Computed values

Crystal, Symmetry, System, Theory, Remark, Energy of substitution [eV]
HfZrSnSe6, -, "Bi substitutional on Zr (Bi(Zr)) in a sheet, 1-in-4 replacement", GGA-PBEsol, -, 3.6
monoclinic Cd2Hg2S3Te, Pm, "Cu substitutional on Hg (Cu(Hg)) (next to 3 S and 1 Te), 1-in-8 replacement", MACE-MPA-0 (machine-learned potential), -, 0.1
In2Al4N5As, P3m1, "Er substituting for In (site 2 of 2), 1 in 8", r²SCAN, -, -3.3
hexagonal YInO3, P63cm, "Dy substitutional on Y (Dy(Y)) (site 2 of 2), 1-in-6 replacement", MACE-MPA-0 (machine-learned potential), -, -0.1
monoclinic Pb6S2Se3Te, Pm, "Ge substitutional on Pb (Ge(Pb)) (site 5 of 6), 1-in-12 replacement", MS2, doubtful: it includes the strain energy of another functional's geometry, 1.0
orthorhombic HfRhAl, Pnma, "Sn substitutional on Al (Sn(Al)), 1-in-8 replacement", GGA-PBEsol, -, 0.7
tetragonal Pb7SnS8, P4/mmm, "As substitutional on S (As(S)) (site 3 of 4), 1-in-16 replacement", AM05, doubtful: it includes the strain energy of another functional's geometry, 1.5
Ti3Pt, Pm-3n, "In substituting for Ti, 1 in 24", BLYP, doubtful: it includes the strain energy of another functional's geometry, 0.8
monoclinic WMo3S2Te6, Pm, "Bi substitutional on Mo (Bi(Mo)) (site 3 of 3), 1-in-6 replacement", optB88-vdW, doubtful: it includes the strain energy of another functional's geometry, 2.3
hexagonal Ba4Nb2O9, P63/m, "Sr substitutional on Ba (Sr(Ba)) (site 3 of 3), 1-in-8 replacement", LDA, doubtful: it includes the strain energy of another functional's geometry, -0.1
orthorhombic CdZnSSe, Pmn21, "As substitutional on Se (As(Se)), 1-in-8 replacement", mBEEF, doubtful: it includes the strain energy of another functional's geometry, 2.3
tetragonal LaCoGa6, P4/mmm, "Al substitutional on Ga (Al(Ga)) (next to 2 Co and 3 Ga), 1-in-24 replacement", r²SCAN, -, -0.2
ScOBr, -, "Zr substitutional on Sc (Zr(Sc)) in a sheet, 1-in-8 replacement", HSE, -, 2.3
tetragonal CsLiCl2, P4/nmm, "Se substitutional on Cl (Se(Cl)) (6-fold site), 1-in-16 replacement", SevenNet-l3i5 (machine-learned potential), -, 2.9
Ag2CdSiSe2Te2, Fmm2, "As substituting for Te, 1 in 8", LDA, doubtful: it includes the strain energy of another functional's geometry, 0.6
cubic V15Rh, Pm-3m, "W substitutional on vanadium (W(V)) (site 4 of 4), 1-in-30 replacement", HSE, "doubtful: the cells may differ in a second way, such as a distortion that only some of them made, so their differences needn't come from the stated change", -0.2
orthorhombic Sr2PdCu3Sn4, C222, "Ca substitutional on Sr (Ca(Sr)), 1-in-6 replacement", r²SCAN, -, 0.3
orthorhombic V2NbMoS8, Imm2, "Hf substitutional on vanadium (Hf(V)), 1-in-4 replacement", r2SCAN+D3(BJ), doubtful: it includes the strain energy of another functional's geometry, -1.1
hexagonal ZrCo3B2, P6/mmm, "Ga substitutional on B (Ga(B)), 1-in-12 replacement", r²SCAN, -, 0.9
cubic Sc2IrCu, Fm-3m, "W substitutional on Sc (W(Sc)), 1-in-16 replacement", PET-OMat-S (machine-learned potential), -, 2.3
Al6As5Sb, P-4m2, "Te substituting for As (site 3 of 3), 1 in 20", r2SCAN+SOC, doubtful: it includes the strain energy of another functional's geometry, 1.4
ZnInAlTe4, I-4, "Zr substituting for In, 1 in 5", r2SCAN+D3(BJ), doubtful: it includes the strain energy of another functional's geometry, 0.2
β-MgMoO4, -, "Ag substitutional on Mg (Ag(Mg)) (site 1 of 2), 1-in-4 replacement", r²SCAN, -, 6.8
hexagonal CaAg6Ga4, P-6m2, "Au substitutional on Ag (Au(Ag)) (10-fold site), 1-in-18 replacement", PET-OMAD-S (machine-learned potential), -, -0.5